| crystal | symmetry | case | theory | remark | result | experiment |
|---|---|---|---|---|---|---|
| Ba2CdSeO6 | #225 | - | vdW-DF-cx | - | cell volume per atom 14.0 Å3/atom | - |
| SnGe4Se3Te2 | #107 | - | r²SCAN | - | calculated minimum direct band gap 0.518 eV | - |
| Ga4Al2P3As3 | #6 | +3.6% strain along the [100] axis, no transverse cell relaxation | PBEsol+D3(BJ) | - | directional harmonic mean hole mass ⟨1/mh*⟩⁻¹ 0.165 m0 | - |
| ScSbSe3 | - | freestanding sheet, under an in-plane biaxial strain of +0.8% | LDA | doubtful | electron affinity χ 5.45 eV | - |
| Ba4CuAgAu2O8 | #139 | at 2.5 GPa | r²SCAN | - | calculated band-gap energy 0.00 eV | - |
| PuIr3B2 | P6/mmm | +2.4% biaxial strain in the (0001) plane | r²SCAN+SOC | - | calculated band-gap energy 0.00 eV | - |
| AgC2N3 | #63 | +1% [001] uniaxial strain | vdW-DF-cx | - | calculated minimum direct band gap 3.202 eV | - |
| C6H14AgN4O12 | #2 | (001) plane strained biaxially by +2% | rVV10 | - | elastic strain energy 1.065 meV atom⁻¹; mean in-plane normal stress in the tension-positive convention 0.891 GPa | - |
| Cu2Co2PtAl5 | C2/m | - | r²SCAN | - | density of states N(E) averaged over approximately EF ± 0.2 eV 0.341 states/eV per atom | - |
| PtS | #84 | shear strain of +1.5% between the [100] and [001] directions | GFN1-xTB (tight binding) | - | effective mass of electrons 0.48 m0 | - |
| V3C | Pmmn | - | optB88-vdW | doubtful: it includes the strain energy of another functional's geometry | relative energy vs. the Cmcm polymorph 32.02 meV atom⁻¹ | - |
| Zr4V5 | #139 | alternating spin-up and spin-down (001) planes | HSEsol | - | density of states N(E) averaged over approximately EF ± 0.4 eV 0.796 states/eV per atom | - |
| PbC2O4 | #15 | (010) plane strained biaxially by +1.6% | r²SCAN+rVV10 | - | elastic strain energy 1.054 meV atom⁻¹; mean in-plane normal stress in the tension-positive convention 1.016 GPa | - |
| TaCu3 | #59 | - | EAM (force field) | doubtful: it relaxed to a cell whose proportions differ from the given one's by over 8% | cell volume per atom 12.6 Å3/atom | - |
| CsBiS2 | #160 | - | DD-RSH-CAM | - | calculated band-gap energy 2.05 eV | CsBiS2 (γ): band gap = 1.1 eV |
| Zr2Au4Ga3 | C2/m | - | AM05 | - | density of states N(E) averaged over approximately EF ± 0.2 eV 0.402 states/eV per atom | - |